Computed values

r²SCAN gives Zn15RuO12S4 [Cm] a density of 5.41 g/cm³, an energy above competing phases of 150 meV/atom and a cohesive energy of 3.59 eV/atom.